Calculated properties

DFT-HSE06 run on Hf2MoO6 (space group P-1) finished: calculated bandgap = 1.83 eV
DFT-r2SCAN run on LaMnAuGe2 (space group I-4m2, tetragonal) finished: worst-axis ρ0λ = 26.1 ×10⁻¹⁶ Ω m², spin polarization of the current = 42 %
DFT-r2SCAN run on V4WMo4 (space group I4/mmm, tetragonal) finished: V-3d N(EF) per eV per V atom = 0.68, W-5d N(EF) per eV per W atom = 0.52, Mo-4d N(EF) per eV per Mo atom = 0.41
DFT-r2SCAN run on Pd5PtAl6 (space group Immm, orthorhombic) (remark: metallic, and in good metals electrons carry most of the heat) finished: bulk-to-shear modulus ratio = 3.01, vl = 5.42 km/s, shear wave velocity = 2.60 km/s, average elastic wave velocity vm = 2.92 km/s, Debye temperature TD = 359 K, κ_min = 1.0 W/(m·K)
r²SCAN+rVV10 shifted to the HSE06 gap run on CsRbSe3 (space group Cmc21, orthorhombic) finished: a-axis refractive index at 589 nm = 3.06, refractive index along the b axis at 589 nm = 2.14, RI at 589 nm (along c) = 2.54
DFT-r2SCAN run on Cu2PdCl4 (space group I4/m, tetragonal) finished: hole effective mass in the ab plane = 6.7 m_e, mh* along c = 7.6 m_e
r²SCAN+U run on Ga2AlVO6 (space group C2/c, monoclinic) finished: bulk-to-shear modulus ratio = 2.28, vl = 7.85 km/s, shear wave velocity = 4.13 km/s, average elastic wave velocity vm = 4.62 km/s, Debye temperature TD = 632 K, κ_min = 1.9 W/(m·K)
DFT-r2SCAN run on RbMgInO3 (space group Cmcm) finished: Vzz at the Rb nucleus = 11.8 ×10²¹ V/m², EFG asymmetry (Rb) = 0.00, magnitude of e²qQ/h at the Rb site = 38.1 MHz, highest nuclear quadrupole resonance frequency of rubidium = 19.1 MHz, Vzz at the Mg nucleus = -0.27 ×10²¹ V/m², EFG asymmetry (Mg) = 0.54
DFT-r2SCAN run on Cu5Zn4Al (space group P4/mmm, tetragonal) finished: worst-axis ρ0λ = 10.1 ×10⁻¹⁶ Ω m²
DFT-r2SCAN run on Sc4Mg3Ru (space group P4/mmm, tetragonal) (remark: metallic, and in good metals electrons carry most of the heat) finished: electronic thermal conductivity at 300 K from the Wiedemann–Franz law (PBEsol) = 22 W/(m·K), bulk-to-shear modulus ratio = 1.69, vl = 5.73 km/s, shear wave velocity = 3.30 km/s, average elastic wave velocity vm = 3.66 km/s, Debye temperature TD = 391 K, κ_min = 0.88 W/(m·K)
DFT-r2SCAN run on Sc2HfCu3 (space group Cmmm) finished: electronic density of states N(EF) with SO coupling = 0.77 per eV per atom, cohesive energy including spin-orbit coupling = 4.49 eV atom⁻¹
DFT-r2SCAN run on DyCo4B4 (space group P42/nmc, tetragonal) (remark: 4f levels left out) finished: calculated bandgap = 0.00 eV